Calculated properties

Ag at the Σ5 (310)[001] symmetric tilt grain boundary in fcc Rh, most stable site, one solute atom per 0.91 nm² by DFT (r2SCAN) → shortest Ag-Rh distance from the solute 2.71 Å, Bader charge of the Ag solute 0.12 e, Voronoi volume of the Ag solute 17.0 Å³